Computed values

Ce4Si3S12 (R3c)
functional: r2SCAN meta-GGA
net magnetization: 0.2 μB/atom